cubic Cu [#225], (111) slab, 12.6 Å thin film; PW91; calculated band gap 0.0 eV; vs expt.: bulk Cu (Fm-3m): band gap = 0 eV (a metal, no gap)
rhombohedral NaLuS2 [#166]; HSE06@PBE; calculated band gap 3.4 eV